Calculated properties

IrNiGeSi (Pmc2$_1$), uniaxially strained by -0.5% along [010] by DFT-PBEsol → volume 13.7 Å³ per atom